Calculated properties

Within BLYP, ScCrC₂ (space group P6₃/mmc, no. 194) is found to have a density of states within about 0.2 eV of the Fermi energy of 0.500 states/eV per atom.
Within DFT-r2SCAN, Cu2Cr2PAs (space group P4mm) is found to have a density of states within about 0.2 eV of the Fermi energy of 0.295 states/eV per atom, a spin polarisation near the Fermi level of -3.40 % and a maximum atom-resolved spin moment of 3.118 Bohr magnetons.
Ru₇Rh (space group Amm2, no. 38) was studied in vdW-DF2, where its density of states within about 0.2 eV of the Fermi energy equals 0.884 states/eV per atom.
Al2PbSnO6 (space group P4/mmm) was studied in DFT-r2SCAN, where its density of states within about 0.2 eV of the Fermi energy equals 0.321 states/eV per atom.
Within DFT-PBE, FePtPdNi (space group Pmmm) (-2.4% biaxial strain in the (010) plane) is found to have a density of states within about 0.2 eV of the Fermi energy of 0.867 states/eV per atom, a mean carrier speed at the Fermi energy of 3.149 10⁵ m/s, a spin polarisation near the Fermi level of -55.60 %, a maximum atom-resolved spin moment of 3.135 Bohr magnetons, a ΔE vs. the undeformed cell of 14.08 meV atom⁻¹ and a mean in-plane normal stress in the tension-positive convention of -7.091 GPa.
Within DFT-PBE, TaSe₂ (space group P6₃/mmc, no. 194) (+1.5% biaxial strain in (0001), no Poisson relaxation) is found to have a density of states within about 0.2 eV of the Fermi energy of 0.824 states/eV per atom.
ReSTe (space group R3m, no. 160) was studied in optB88-vdW, where its density of states within about 0.2 eV of the Fermi energy equals 0.925 states/eV per atom, its mean carrier speed at the Fermi energy equals 2.497 10⁵ m/s, its G_H equals 19.91 GPa, its Hill-averaged Young's modulus equals 52.18 GPa, its elastic stiffness c11 equals 83.56 GPa and its elastic stiffness c12 equals 26.18 GPa.
TaMoS2Se2 (space group P3m1) (+0.75% shear strain between [1-100] and [11-20]) was studied in PBE+D3(BJ), where its density of states within about 0.2 eV of the Fermi energy equals 0.432 states/eV per atom, its ΔE vs. the undeformed cell equals 0.239 meV atom⁻¹ and its shearing stress (τ) equals 0.518 GPa.
Within rev-vdW-DF2, TaNb₄CN₄ (space group Amm2, no. 38) (external pressure of 8 GPa) is found to have a density of states within about 0.2 eV of the Fermi energy of 0.312 states/eV per atom.
Within DFT-PBEsol, Co₃NiCu₃Hg (space group P6̄m2, no. 187) (constrained to the Co₃NiCu₃Zn lattice) is found to have a density of states within about 0.2 eV of the Fermi energy of 0.834 states/eV per atom, a spin polarisation near the Fermi level of -57.32 % and a maximum atom-resolved spin moment of 1.477 Bohr magnetons.
Within DFT-PBE, CuZnGe₂O₆ (space group R3, no. 146) (remark: doubtful) is found to have a density of states within about 0.2 eV of the Fermi energy of 0.459 states/eV per atom and a maximum atom-resolved spin moment of 0.614 Bohr magnetons.
antifluorite Mg₂Sn (space group Fm3̄m, no. 225) was studied in DFT-PBE (remark: doubtful), where its density of states within about 0.2 eV of the Fermi energy equals 0.088 states/eV per atom.
Within PW91, Co₂RuNi (space group Cmmm, no. 65) is found to have a density of states within about 0.2 eV of the Fermi energy of 1.379 states/eV per atom, a mean carrier speed at the Fermi energy of 2.949 10⁵ m/s, a spin polarisation near the Fermi level of -16.35 % and a maximum atom-resolved spin moment of 1.306 Bohr magnetons.
Rh3Pb2S2 (space group R-3m) was studied in AM05, where its density of states within about 0.2 eV of the Fermi energy equals 0.527 states/eV per atom.
Within DFT-PBEsol, CoCuGaSb (space group Pmc21) (+2% biaxial strain in the (001) plane) is found to have a density of states within about 0.2 eV of the Fermi energy of 0.361 states/eV per atom, a ΔE vs. the undeformed cell of 3.743 meV atom⁻¹ and a mean in-plane normal stress in the tension-positive convention of 1.702 GPa.
Within DFT-PBE, LuAuAl (space group F4̄3m, no. 216) is found to have a density of states within about 0.2 eV of the Fermi energy of 1.179 states/eV per atom and a mean carrier speed at the Fermi energy of 2.532 10⁵ m/s.